{"compound": "Ba3In2Ge4", "space_group": "C2/m", "system": "(001) face, thickness t = 17.4 Å", "method": "DFT-LDA", "mean density of states in a window of roughly ±0.2 eV centred on EF [states/eV per atom]": 0.234}
{"compound": "Ca2Ni4PAs3", "space_group": "P-4m2", "system": "S on the P site, 1 out of 4", "method": "SG4", "energy of substitution [eV]": 0.1}
{"compound": "Zn5SSe3Te", "space_group": "Cm", "system": "neutral interstitial F, vs. pure elements, 30 atoms/cell", "method": "PET-MAD-S 1.6+D3(BJ) (machine-learned potential)", "energy of formation [eV]": -2.3}
{"compound": "NbPt2", "space_group": "Immm", "system": "Pb on the Pt site, 1 out of 18", "method": "HSE", "mean density of states in a window of roughly ±0.4 eV centred on EF [states/eV per atom]": 0.383}
{"compound": "Mg3Ag3Zn2", "space_group": "Immm", "system": "(100) face, thickness t = 8.3 Å", "method": "HSEsol", "remark": "doubtful: it includes the strain energy of another functional's geometry", "surface energy σ [J/m^2]": 1.1}
{"compound": "Ta4Nb2C5", "space_group": "C2/m", "method": "r²SCAN", "average volume per atom [Å3/atom]": 12}
{"compound": "HfZr2C3", "space_group": "P-3m1", "system": "(10-10) face, thickness t = 5.7 Å", "method": "r²SCAN", "average nearest-neighbor distance [Å]": 2.132, "separation of the film's two opposite outermost atomic planes [Å]": 4.288, "minimum nearest-neighbour distance [Å]": 2.106}
{"compound": "CsRbCd2SbAs", "space_group": "Imm2", "method": "mBEEF", "ΔE_mix vs. P4mm CsRbCd2Sb2 and P4mm CsRbCd2As2 [meV atom⁻¹]": 9.824}
{"compound": "W3MoMn8", "space_group": "P3m1", "system": "neutral W-on-Mn antisite (site 4 of 4), 36-atom cell, from the pure elements", "method": "r2SCAN+rVV10", "energy of formation [eV]": 0.8}
{"compound": "caesium trifluoromethoxide", "space_group": "P2_1/c", "method": "r2SCAN+D4", "theoretical widest DOS gap near the Fermi level EF [eV]": 6.988, "theoretical ε(lowest unoccupied) − ε(highest occupied) [eV]": 6.988}
{"compound": "trigonal GST147", "system": "Si on the Sb site (site 1 of 2), 1 out of 16", "method": "r2SCAN+SOC", "remark": "doubtful: it includes the strain energy of another functional's geometry", "energy of substitution [eV]": 0.8}
{"compound": "Ti3RuZn2", "space_group": "P4/mmm", "system": "(101) surface, 8.8 Å film", "method": "GGA-PBEsol", "mean density of states in a window of roughly ±0.2 eV centred on EF [states/eV per atom]": 0.887}
{"compound": "Al6PAsSb4", "space_group": "P1", "system": "Pb substituting for Al (site 6 of 6), 1 in 24", "method": "DFT-LDA", "remark": "doubtful: it includes the strain energy of another functional's geometry", "energy of substitution [eV]": 1.6}
{"compound": "Cd2HgS2Se", "space_group": "Imm2", "method": "mBEEF", "average electron effective mass [m_e]": 0.10}
{"compound": "Mo2Cr", "space_group": "P-3m1", "system": "(0001) face, thickness t = 10.6 Å", "method": "SOGGA", "mean density of states in a window of roughly ±0.2 eV centred on EF [states/eV per atom]": 0.753}
{"compound": "Hf4Pd", "space_group": "I4/mmm", "system": "Mo on the Hf site (13-fold site), 1 out of 20", "method": "SOGGA", "mean density of states in a window of roughly ±0.4 eV centred on EF [states/eV per atom]": 0.993}